First-principles data

HSE06 run on Cs2RbGe2Br7 (C2/m), Cs vacancy (V(Cs)) finished: transition level above valence band (0/-1) = 0.00 eV, transition level below conduction band (0/-1) = 1.77 eV
HSE06 run on baddeleyite (ZrO2), N-Nb pair (N(O)–Nb(Zr)) finished: transition level above valence band (+3/0) = 1.53 eV, transition level below conduction band (+3/0) = 3.68 eV, transition level above valence band (0/-1) = 4.24 eV, transition level below conduction band (0/-1) = 0.97 eV, transition level above valence band (-1/-2) = 4.79 eV, transition level below conduction band (-1/-2) = 0.41 eV
r2SCAN with HSE06 band edges run on Ag2BeSiSe4 (I-4), interstitial H atom (H(i)) finished: transition level above valence band (+1/-1) = 1.28 eV, transition level below conduction band (+1/-1) = 1.16 eV
r2SCAN with HSE06 band edges run on Y3Au3Sb4 (I-43d), Y on the Au site (Y(Au)) finished: transition level above valence band (+2/+1) = 0.44 eV, transition level below conduction band (+2/+1) = 0.53 eV, transition level above valence band (+1/0) = 0.89 eV, transition level below conduction band (+1/0) = 0.08 eV
HSE06 run on CuAlTe2 (I-42d), Cu vacancy finished: transition level above valence band (0/-1) = 0.06 eV, transition level below conduction band (0/-1) = 2.21 eV
r2SCAN run on zinc-blende BAs, C-vacancy pair (C(As)–V(As)) (remark: C_As–v_As(-1) can rearrange into a lower defect; C_As–v_As(-2) can rearrange into a lower defect; at or just beyond a band edge in HSE06) finished: transition level above valence band (-1/-2) = 1.53 eV
DD-RSH-CAM run on Ag6Mo10O33 (P-1), Ag interstitial (Ag(i)) (remark: further charges may be stable) finished: transition level above valence band (+1/0) = 3.29 eV, transition level below conduction band (+1/0) = 0.96 eV
r2SCAN+rVV10 with HSE06 band edges run on Bi2GeSe4 (R-3m), Se vacancy (V(Se)), site 6c at 0 0 0.13 (remark: further charges may be stable) finished: transition level above valence band (+2/0) = 0.67 eV, transition level below conduction band (+2/0) = 0.18 eV